Crystal & Space group & Case & Method & Remark & Wavenumber of the lowest-lying optical phonon at the Brillouin zone centre (negative if imaginary) [cm-1] \\
\hline
monoclinic CaMgScWO$_{6}$ & Cm & - & r2SCAN & - & 126.3 \\
orthorhombic SiO$_{2}$ & Ibam & at 6 GPa & HSE06+D3 & - & 243.1 \\
CuAl2-type Ta$_{2}$Ni & - & - & PBEsol & - & 76.52 \\
CdHg2MnS4 & Cm & - & MACE-MPA-0 (machine-learned potential) & not the ground state & 27.07 \\